CaF2 in No. 225, 5 GPa
functional: PBEsol
direction-averaged hole mass mh (harmonic mean): 1.816 mₑ

Ga2AlSb3 in No. 119
functional: PET-OMat-S (machine-learned potential)
remark: without LO-TO splitting
highest phonon wavenumber at q = 0 (without LO–TO splitting): 321 cm^-1

3C-Ag, (001)-plane biaxial strain: -1.5%
functional: r²SCAN
electrical resistivity at 300 K: 2 micro-ohm cm
observed: unstrained Ag (Fm-3m): resistivity 1.61 μΩ cm (bulk)

ScAu2 in No. 139
functional: PET-OMAD-S (machine-learned potential)
isotropic shear modulus μ (Hill approximation): 51.33 GPa
VRH Young's modulus: 135.9 GPa
elastic constant C11: 155.2 GPa
elastic constant C12: 122.3 GPa
elastic constant C13: 92.06 GPa
elastic constant C33: 244.8 GPa